{"compound": "Ca6Co3FeO12", "space_group": "C2, monoclinic", "method": "hybrid DFT (HSE06)", "computed bandgap [eV]": 2.63}
{"compound": "BiBr6Cr", "space_group": "C2, monoclinic", "method": "hybrid DFT (HSE06)", "computed bandgap [eV]": 2.50}
{"compound": "Cl6KMgTi", "space_group": "C2/c, monoclinic", "method": "hybrid DFT (HSE06)", "computed bandgap [eV]": 2.77}
{"compound": "AsBaCsSe4", "space_group": "P2_1/m, monoclinic", "method": "hybrid DFT (HSE06)", "computed bandgap [eV]": 1.79}